First-principles data

Q: What does HSE06 give for Mo replacing Ga in tetragonal GaAlSb<sub>2</sub> [P-4m2, #115] (ordered alloy, chemical potentials referenced to the elemental phases) (remark: a hybrid suits this metal reservoir poorly; not checked against measurements)?
A: The formation energy with the Fermi level at midgap is 3.10 eV, the equilibrium charge state for a mid-gap Fermi level is 0.00 e, the formation energy (charge +1, Fermi level at VBM) is 2.62 eV, the formation energy (charge 0, Fermi level at VBM) is 3.10 eV and the formation energy (charge -1, Fermi level at VBM) is 3.95 eV.

Task: estimate the rev-vdW-DF2 with HSE06 band edges result for Zn replacing Pb in rock-salt PbSe [Fm-3m, #225] (μ<sub>i</sub> = μ<sub>i</sub>(pure element) for every species) (remark: not checked against measurements).
Answer: formation energy with the Fermi level at midgap 0.62 eV and equilibrium charge state for a mid-gap Fermi level 0.00 e

Q: What does r2SCAN with HSE06 band edges give for W replacing B in monoclinic Al<sub>7</sub>BN<sub>8</sub> [Cm, #8] (ordered alloy, chemical potentials referenced to the elemental phases) (remark: not checked against measurements)?
A: The formation energy with the Fermi level at midgap is 2.10 eV and the equilibrium charge state for a mid-gap Fermi level is 1 e.

Q: What does r2SCAN+rVV10 with HSE06 band edges give for F replacing Se in tetragonal MgZnSe<sub>2</sub> [P-4m2, #115] (ordered alloy, chemical potentials referenced to the elemental phases) (remark: not checked against measurements)?
A: The formation energy with the Fermi level at midgap is -2.32 eV and the equilibrium charge state for a mid-gap Fermi level is 1 e.

Task: estimate the rev-vdW-DF2 with HSE06 band edges result for Be replacing Ge in triclinic Ge<sub>4</sub>SeS<sub>3</sub> [P-1, #2] (ordered alloy, Wyckoff site 2i with 3 S neighbors at an average distance of 2.44 Å, chemical potentials of the pure elements) (remark: a lower state may be missing; not checked against measurements).
Answer: formation energy with the Fermi level at midgap -0.64 eV and equilibrium charge state for a mid-gap Fermi level 0.00 e

Task: estimate the HSE06 result for Ta on In's site in InAl3P4 [P-43m] (an ordered alloy, with the pure elements as reservoirs) (remark: a hybrid suits this metal reservoir poorly; not checked against measurements).
Answer: formation energy with the Fermi level at midgap 1.70 eV, equilibrium charge state for a mid-gap Fermi level 1 e, formation energy (charge +2, Fermi level at VBM) -0.14 eV, formation energy (charge +1, Fermi level at VBM) 0.50 eV and formation energy (charge 0, Fermi level at VBM) 1.75 eV

Task: estimate the HSE06 result for Zr on Ta's site in ferroelectric LiTaO3 [R3c] (with the pure elements as reservoirs) (remark: a hybrid suits this metal reservoir poorly; not checked against measurements).
Answer: formation energy with the Fermi level at midgap -0.11 eV and formation energy (charge +3, Fermi level at VBM) -2.14 eV

Task: estimate the HSE06 result for a Ni interstitial in α-As<sub>2</sub>Se<sub>3</sub> (μ<sub>i</sub> = μ<sub>i</sub>(pure element) for every species) (remark: a lower state may be missing; a hybrid suits this metal reservoir poorly; not checked against measurements).
Answer: formation energy with the Fermi level at midgap -0.13 eV, equilibrium charge state for a mid-gap Fermi level 1 e, formation energy (charge +2, Fermi level at VBM) -1.67 eV, formation energy (charge +1, Fermi level at VBM) -1.15 eV, formation energy (charge 0, Fermi level at VBM) 0.23 eV and formation energy (charge -2, Fermi level at VBM) 4.15 eV

Q: What does r2SCAN with HSE06 band edges give for K replacing Ti in tetragonal perovskite BaTiO<sub>3</sub> (μ<sub>i</sub> = μ<sub>i</sub>(pure element) for every species) (remark: the perfect host is probably unstable at 0 K; not checked against measurements)?
A: The formation energy with the Fermi level at midgap is 9.12 eV and the equilibrium charge state for a mid-gap Fermi level is -3 e.

Task: estimate the rev-vdW-DF2 with HSE06 band edges result for W replacing Al in cubic Al<sub>4</sub>Sb<sub>3</sub>As [P-43m, #215] (ordered alloy, chemical potentials referenced to the elemental phases) (remark: not checked against measurements).
Answer: formation energy with the Fermi level at midgap 4.12 eV and equilibrium charge state for a mid-gap Fermi level 1 e

Q: What does HSE06 give for Ca replacing Sc in monoclinic ScAl<sub>7</sub>N<sub>8</sub> [Cm, #8] (ordered alloy, chemical potentials referenced to the elemental phases) (remark: a lower state may be missing; a hybrid suits this metal reservoir poorly; not checked against measurements)?
A: The formation energy with the Fermi level at midgap is 3.56 eV, the equilibrium charge state for a mid-gap Fermi level is -1 e, the formation energy (charge +2, Fermi level at VBM) is 3.95 eV, the formation energy (charge +1, Fermi level at VBM) is 4.38 eV, the formation energy (charge 0, Fermi level at VBM) is 4.91 eV and the formation energy (charge -1, Fermi level at VBM) is 6.24 eV.

Task: estimate the HSE06 result for an Au interstitial in rhombohedral Bi<sub>2</sub>Te<sub>3</sub> (μ<sub>i</sub> = μ<sub>i</sub>(pure element) for every species) (remark: a lower state may be missing; not checked against measurements).
Answer: formation energy with the Fermi level at midgap 0.68 eV, equilibrium charge state for a mid-gap Fermi level 1 e, formation energy (charge +3, Fermi level at VBM) 0.23 eV, formation energy (charge +1, Fermi level at VBM) 0.24 eV and formation energy (charge -1, Fermi level at VBM) 1.88 eV